Computed values

CuAu-type NbIr, scandium dopant on an iridium site, 1 in every 16 substituted
functional: HSE06
energy of substitution: 1.22 eV

Hf5PtZn4 in P4/mmm, (101) surface, 12.9 Å film
functional: r²SCAN
N(E) within ~0.2 eV of EF: 0.658 states/eV per atom

silver indium tin antimonide (Ag₁₀In₃SnSb₂) in Pm, #6, neutral silver monovacancy (site 1 of 10), supercell size: 32 atoms, reference: pure elements
functional: r²SCAN+D3(BJ)-ATM
remark: doubtful: it includes the strain energy of another functional's geometry
formation energy E_f: 0.60 eV

TiSnPtS4Se2 in Cm
functional: MS-PBEl
remark: doubtful
directionally averaged hole effective mass (harmonic mean): 0.550 m₀

calcium molybdenum nitride (Ca₂MoN₃) in P1̄, #2, (001) facet, 11.8-Å-thick slab
functional: PBEsol
IP: 4.40 eV

Sc₄AsS₃ in I4/mmm, #139, neutral scandium monovacancy (next to 1 As and 5 S), supercell size: 32 atoms, reference: pure elements
functional: r²SCAN
formation energy E_f: 1.44 eV

TaMo₃S₄Se₄, tellurium dopant on a sulfur site (site 2 of 4) in a sheet, 1 in every 12 substituted
functional: HSE06
remark: doubtful
work function φ: 5.54 eV

TaMo₃S₆Se₂ in P6̄m2, #187, chlorine dopant on a selenium site, 1 in every 8 substituted
functional: r²SCAN+D3(BJ)+SOC
remark: doubtful: it includes the strain energy of another functional's geometry
energy of substitution: -1.30 eV

Ca₂YGa₆ intermetallic, (101̄0)-oriented slab, t_film ≈ 13 Å, surface ∥ parent {11-20}_hex, Cd replacing the outermost Ca
functional: PBEsol
nearest-neighbor distance averaged over all atoms: 2.732 Å
separation of the outermost nuclei along the surface normal: 11.39 Å
substituent–host NN distance in the slab: 3.044 Å

BaCuSn in P63/mmc, neutral Sn vacancy, 24-atom cell
functional: optPBE-vdW
N(E) within ~0.4 eV of EF: 0.645 states/eV per atom

Zr4Zn2S in C2/m, (010) surface, 9.4 Å film
functional: r²SCAN
N(E) within ~0.2 eV of EF: 0.968 states/eV per atom

lanthanum lutetium gallium oxide (LaLuGa₂O₆) in R32, #155
functional: r²SCAN
remark: doubtful: the cell and its end members may not have kept one structure
LaGaO₃–LuGaO₃ mixing energy (R3̄c endmembers as reference): 20.16 meV/atom

CdSnCl6 in R-3
functional: r²SCAN
remark: doubtful
directionally averaged hole effective mass (harmonic mean): 2.110 m₀

ordered Cs₀.₇₅Na₀.₂₅Te in Immm, #71, (100) facet, 8.6-Å-thick slab
functional: SCAN+rVV10
work function φ: 3.03 eV

Mg₂Zn₃S₄Se in Cm, #8, (010) facet, 3.9-Å-thick slab
functional: r²SCAN
surface energy σ: 0.47 J m-2

Ga₅AlN₃As₃ in P31m, #157
functional: PET-OMAD-S (machine-learned potential)
K0: 95 GPa

ScBi₂S₄Cl in C2/m, #12, (010) facet, 7.8-Å-thick slab
functional: r²SCAN+D3(BJ)-ATM
theoretical minimum direct band gap: 2.113 eV

Zr₂In intermetallic in C2/m, #12, (100) facet, 11.5-Å-thick slab
functional: HSE06
remark: doubtful: it includes the strain energy of another functional's geometry
surface energy σ: 1.44 J m-2

Ba3Mg2Zn in P4/mmm, (110) surface, 11.6 Å film
functional: HSEsol
work function φ: 2.45 eV

NbMo2CrN4 in P3m1, F substituting for N (next to 6 Mo), 1 in 16
functional: r²SCAN+rVV10
N(E) within ~0.4 eV of EF: 0.546 states/eV per atom

tungsten tantalum arsenide (WTaAs₃) in C2/m, #12, (001) facet, 8.0-Å-thick slab
functional: r²SCAN+SOC
N(E) within ~0.2 eV of EF: 0.493 states/eV per atom

beta-copper monoiodide in P3̄m1, #164, 2D slab, 2 ML
functional: LDA
directionally averaged hole effective mass (harmonic mean): 0.566 m₀

spinel nickel orthogermanate, palladium dopant on a nickel site, 1 in every 8 substituted
functional: PBEsol
remark: doubtful
total spin magnetic moment of the cell: 12.08 μB

ZrS₂Br₂ in C2/m, #12
functional: HSE06+D3
lattice constant a: 6.752 Å
lattice constant b: 12.05 Å
lattice constant c: 7.151 Å
D_calc: 3.850 g/cm3
nearest-neighbor distance averaged over all atoms: 2.415 Å
angle β between the conventional lattice vectors a and c: 110.9 deg